At the transition-state theory on ωB97M(2)//PBE0-D3(BJ) level, the gas-phase reaction Ge(NMe2)4 + H2S → Ge(NMe2)3(SH) + HNMe2 (remark: not checked against measurements; the barrier from the reactants' complex may be much higher) shows a log10 of the effective first-order rate constant in s⁻¹ for 100 Pa of coreactant at 200 °C of -5.4, a log10 of the effective first-order rate constant in s⁻¹ for 100 Pa of coreactant at 300 °C of -4.1 and a log10 of the effective first-order rate constant in s⁻¹ for 100 Pa of coreactant at 400 °C of -3.1.

According to transition-state theory on r²SCAN-D4//PBE0-D3(BJ), the gas-phase reaction HfBr4 + HF → HfFBr3 + HBr (remark: not checked against measurements; the barrier from the reactants' complex may be much higher) has a log10 of the effective first-order rate constant in s⁻¹ for 100 Pa of coreactant at 200 °C of 4.2, a log10 of the effective first-order rate constant in s⁻¹ for 100 Pa of coreactant at 300 °C of 4.1 and a log10 of the effective first-order rate constant in s⁻¹ for 100 Pa of coreactant at 400 °C of 4.1.

At the transition-state theory on PBE0-D3(BJ) level, the gas-phase reaction SiMe3(NC4H8) + NH3 → SiMe2(NH2)(NC4H8) + CH4 (NC4H8: pyrrolidino) (remark: not checked against measurements; the barrier from the reactants' complex may be much higher) shows a log10 of the effective first-order rate constant in s⁻¹ for 100 Pa of coreactant at 200 °C of -20.1, a log10 of the effective first-order rate constant in s⁻¹ for 100 Pa of coreactant at 300 °C of -16.2 and a log10 of the effective first-order rate constant in s⁻¹ for 100 Pa of coreactant at 400 °C of -13.5.

At the transition-state theory on r²SCAN-D4//PBE0-D3(BJ) level, the gas-phase reaction SiH2I2 + NH3 → SiH2I(NH2) + HI (remark: not checked against measurements; the saddle lies below the separated products; the barrier from the reactants' complex may be much higher) shows a log10 of the effective first-order rate constant in s⁻¹ for 100 Pa of coreactant at 200 °C of 2.3, a log10 of the effective first-order rate constant in s⁻¹ for 100 Pa of coreactant at 300 °C of 2.4 and a log10 of the effective first-order rate constant in s⁻¹ for 100 Pa of coreactant at 400 °C of 2.4.

According to transition-state theory on ωB97M(2)//PBE0-D3(BJ), the gas-phase reaction W(NEtMe)6 + H2O → W(NEtMe)5(OH) + HNEtMe (remark: not checked against measurements; the barrier from the reactants' complex may be much higher) has a log10 of the effective first-order rate constant in s⁻¹ for 100 Pa of coreactant at 200 °C of -20.1, a log10 of the effective first-order rate constant in s⁻¹ for 100 Pa of coreactant at 300 °C of -16.4 and a log10 of the effective first-order rate constant in s⁻¹ for 100 Pa of coreactant at 400 °C of -13.7.

According to transition-state theory on CCSD(T)//PBE0-D3(BJ), the gas-phase reaction RhCp(cod) + H2 → RhH(cod) + CpH (cod: 1,5-cyclooctadiene) (remark: not checked against measurements; the saddle lies below the separated products; oxidative addition wasn't searched) has a log10 of the effective first-order rate constant in s⁻¹ for 100 Pa of coreactant at 200 °C of -14.6, a log10 of the effective first-order rate constant in s⁻¹ for 100 Pa of coreactant at 300 °C of -11.4 and a log10 of the effective first-order rate constant in s⁻¹ for 100 Pa of coreactant at 400 °C of -9.2.

At the transition-state theory on PBE0-D3(BJ) level, the gas-phase reaction CoCp(chd) + NH3 → Co(NH2)(chd) + CpH (chd: 1,3-cyclohexadiene) (remark: not checked against measurements; the products need a change of spin; the barrier from the reactants' complex may be much higher) shows a log10 of the effective first-order rate constant in s⁻¹ for 100 Pa of coreactant at 200 °C of -17.3, a log10 of the effective first-order rate constant in s⁻¹ for 100 Pa of coreactant at 300 °C of -13.8 and a log10 of the effective first-order rate constant in s⁻¹ for 100 Pa of coreactant at 400 °C of -11.3.

According to transition-state theory on PBE0-D3(BJ), the gas-phase reaction TiBr4 + SiH4 → TiHBr3 + SiH3Br (remark: not checked against measurements) has a log10 of the effective first-order rate constant in s⁻¹ for 100 Pa of coreactant at 200 °C of -8.6, a log10 of the effective first-order rate constant in s⁻¹ for 100 Pa of coreactant at 300 °C of -6.5 and a log10 of the effective first-order rate constant in s⁻¹ for 100 Pa of coreactant at 400 °C of -5.0.

At the transition-state theory on ωB97M-V//PBE0-D3(BJ) level, the gas-phase reaction InCp + H2O → In(OH) + CpH (remark: not checked against measurements; the barrier from the reactants' complex may be much higher) shows a log10 of the effective first-order rate constant in s⁻¹ for 100 Pa of coreactant at 200 °C of -4.4, a log10 of the effective first-order rate constant in s⁻¹ for 100 Pa of coreactant at 300 °C of -3.1 and a log10 of the effective first-order rate constant in s⁻¹ for 100 Pa of coreactant at 400 °C of -2.1.

At the transition-state theory on ωB97M(2)//PBE0-D3(BJ) level, the gas-phase reaction ZrI4 + H2O → ZrI3(OH) + HI (remark: not checked against measurements; the barrier from the reactants' complex may be much higher) shows a log10 of the effective first-order rate constant in s⁻¹ for 100 Pa of coreactant at 200 °C of 0.0, a log10 of the effective first-order rate constant in s⁻¹ for 100 Pa of coreactant at 300 °C of 0.6 and a log10 of the effective first-order rate constant in s⁻¹ for 100 Pa of coreactant at 400 °C of 1.1.

According to transition-state theory on ωB97M-V//PBE0-D3(BJ), the gas-phase reaction WCp2H2 + NH3 → WCpH2(NH2) + CpH (remark: not checked against measurements; the saddle lies below the separated products; the barrier from the reactants' complex may be much higher) has a log10 of the effective first-order rate constant in s⁻¹ for 100 Pa of coreactant at 200 °C of -20.1, a log10 of the effective first-order rate constant in s⁻¹ for 100 Pa of coreactant at 300 °C of -16.2 and a log10 of the effective first-order rate constant in s⁻¹ for 100 Pa of coreactant at 400 °C of -13.4.

According to transition-state theory on PBE0-D3(BJ), the gas-phase reaction Rh(C5Me5)(cod) + NH3 → Rh(NH2)(cod) + C5Me5H (cod: 1,5-cyclooctadiene) (remark: not checked against measurements; the saddle lies below the separated products; the barrier from the reactants' complex may be much higher) has a log10 of the effective first-order rate constant in s⁻¹ for 100 Pa of coreactant at 200 °C of -17.8, a log10 of the effective first-order rate constant in s⁻¹ for 100 Pa of coreactant at 300 °C of -14.5 and a log10 of the effective first-order rate constant in s⁻¹ for 100 Pa of coreactant at 400 °C of -12.1.